ωB97X-D3(BJ) gives the gas-phase ligand exchange Ru(acac)2(CO)2 + SiH2Cl2 → Ru(acac)Cl(CO)2 + SiH2ClOC(CH3)(CHC(CH3)(O)) (acac: acetylacetonate) a d(Ru–Cl) of the new bond in the first product of 2.31 angstrom, a Ru-Cl Mayer BO (bond formed, product 1) of 1.01, a Hirshfeld charge of Ru in the first product of 0.46 e, a distance between the newly bonded Si and O atoms in the second product of 1.72 angstrom, a Mayer bond order between the newly bonded Si and O atoms in the second product of 1.38 and a Hirshfeld partial charge q(Si) in the second product of 0.35 e.
optB88-vdW//rev-vdW-DF2 gives the reaction Co(iPr-dad)2* → Co(CH3CH(CH3)NCHCNCH(CH3)CH3)(iPr-dad)* + H* on Si-terminated CoSi2(111) (iPr-dad: 1,4-diisopropyl-1,4-diazabutadiene) (remark: the same calculation in rev-vdW-DF2 missed its lab check) an intrinsic activation energy of the surface step, from the adsorbed reactant of 0.92 eV and a saddle-point energy with respect to the gaseous reactant of -0.78 eV.
CCSD(T)//ωB97X-D3(BJ) gives the gas-phase DI channel e⁻ + AsI2 → 2e⁻ + AsI⁺ + I (remark: not checked against measurements) a thermodynamic threshold (T = 0 K) of 10.24 eV.
scalar-relativistic r2SCAN predicts that an isolated neutral Na–Hg atom pair (lowest electronic state found, spin-unrestricted) has a net number of unpaired electrons at 0.6 Å of 1, a net number of unpaired electrons at 0.7 Å of 1, a net number of unpaired electrons at 0.8 Å of 3, a net number of unpaired electrons at 0.9 Å of 3, a net number of unpaired electrons at 1 Å of 3 and a net number of unpaired electrons at 1.1 Å of 3.
B2GP-PLYP-D3(BJ)//ωB97X-D3(BJ) gives the gas-phase ion-pair formation e⁻ + AlH3(NEtMe2) → AlH2(NEtMe2)⁺ + H⁻ + e⁻ (remark: not checked against measurements) a thermodynamic threshold (T = 0 K) of 8.16 eV.
rev-vdW-DF2 gives the reaction cyclo[CCCH2CH2CHCHCH2CH]* → cyclo[CCCH2CHCHCHCH2CH]* + H* on Rh(211) (remark: not checked against measurements) a reaction energy for separately adsorbed reactants and products of -0.09 eV.
r2SCAN+rVV10 predicts that hydroxyl-terminated bixbyite In2O3(111) (3.4 bridging OH nm⁻²) with an additional 2.3 HCl nm⁻² adsorbed (1.78 nm² cell) (remark: a rebuilt layer, which a real surface needn't reach; from a provisional projection) has an avg. ICOHP (O–In back bonds, intact), before modification, surface O binding 1 added H of -4.03 eV and a ⟨ICOHP⟩ of intact O–In backbonds, after modification, surface O with 1 added H of -2.77 eV.
r2SCAN molecular dynamics predicts that the recoil ejection of SH from the surface of Ge(100)-(2×1), with one SH and one H on each dimer, and every SH on the same side of the row (kick along the outward normal to the group SH as a whole, which has 1 S-Ge bond to the surface and whose S lies 0.23 Å below the highest atom, 1.28 nm² cell at 0 K) (remark: not checked against measurements) has an estimated outward kinetic energy of the ejected SH after a recoil of 3.325 eV of 0.10 eV and an estimated outward kinetic energy of the ejected SH after a recoil of 4.461 eV of 1.33 eV.
HISS predicts that the chlorine-on-oxygen substitutional defect in amorphous indium-gallium-zinc oxide (In:Ga:Zn molar ratio of 2:1:2) (at an O site originally bonded to Ga at 1.82 Å, In at 2.17 Å, In at 2.27 Å, In at 2.31 Å, Fermi level at the conduction band minimum, against ½Cl2 and ½O2) (remark: a learned potential made the glass; not checked against measurements; one site in one model) has an energy required to form the defect in charge state +1 of 2.87 eV and an energy required to form the defect in charge state -1 of 4.47 eV.
r2SCAN-D4//PBE0-D3(BJ) predicts that gaseous NbF3 (remark: a ground state's spin is unsure) has an energy of the broken-symmetry singlet relative to the triplet of 9.3 kJ mol⁻¹.
optB88-vdW//rev-vdW-DF2 gives CH3CH2C* → CH3CHC* + H* on Mo(110) (remark: not checked against measurements) a reaction energy for separately adsorbed reactants and products of -0.11 eV.
PBEsol + harmonic transition-state theory on rescaled r2SCAN geometries and vibrations gives F_i diffusion in Ti (P63/mmc) (in the slowest direction, nearly isotropic) (remark: not checked against measurements) a log10 of the diffusion coefficient in m²/s at 100 °C of -25.0, a log10 of the diffusion coefficient in m²/s at 400 °C of -16.5, a log10 of the diffusion coefficient in m²/s at 800 °C of -12.6, a diffusion activation energy Q (from the slope of the Arrhenius plot at 400 °C) of 1.41 eV and a log₁₀ of the diffusivity prefactor in m²/s at 400 °C of -6.0.
r2SCAN+rVV10 gives the band of the bend of OH bonded to three La (the 3rd highest in wavenumber of 6 such; one mode per cell) on hydroxylated (0001) surface of hexagonal La2O3 with 10.0 OH groups per square nanometer (1.2 nm² cell) (remark: such values missed their lab check in r2SCAN+rVV10; one of several forms of this termination) a harmonic wavenumber of 741 cm-1 and a harmonic frequency with H replaced by D of 537 cm-1.
ωB97X-D3(BJ) gives gaseous SnCl3(NC4H8) (name: trichloro(pyrrolidino)tin) a min. Sn-Cl distance (centre to ligand) of 2.287 angstrom, a longest center-to-ligand Sn–Cl distance of 2.302 angstrom, an internuclear separation R(Sn–N) of 1.976 angstrom, a narrowest Cl–Sn–Cl angle of 107 °, a largest Cl–Sn–Cl bond angle of 110 ° and a smallest Cl–Sn–N bond angle of 110 °.
r²SCAN predicts that an O atom (bonded to 2 In and 2 Zn; to 2 In and 3 Zn without the defect; 2.84 Å from the defect) at interstitial H (charge -1; as a hydroxyl; nearest metals Zn at 2.3 Å, Zn at 2.4 Å, In at 2.7 Å, Zn at 2.7 Å and Zn at 2.8 Å) in amorphous In-Zn-O with In:Zn = 1:3 (remark: such values missed their lab check; a learned potential made the glass; it may ionize in a larger cell; metals trap two of the electrons, and in HSE06 such forms are almost never as stable as charge +1) has an oxygen-17 quadrupolar coupling C_Q of -1.40 MHz and an electric field gradient asymmetry parameter of 0.47.
PBEsol ΔSCF on r2SCAN+rVV10 geometries predicts that a surface Zr atom (bonded to 6 O, and to O of the adsorbate; 1.6 Å below the adsorbate-free surface's top heavy atom) beside the adsorbed product of the step O-Hf(C5H5)(NMe2)2* + H2O → O-Hf(C5H5)(NMe2)(OH)* + HNMe2 (earlier: HfCp(NMe2)3 binds at O-H and loses NMe2 as HNMe2) on hydroxylated (-111) surface of monoclinic ZrO2 with 4.5 bridging OH groups per nm² (coverage 0.75 per nm²) (remark: its lab check passed, but had no case like this; its calibration, in a metal, may not carry over; the product may have lower forms; less sure for a transition metal in a compound) has a Zr 3d5/2 BE (vs. E_vac of the adsorbate-free surface, one-point calibration to experiment) of 185.80 eV.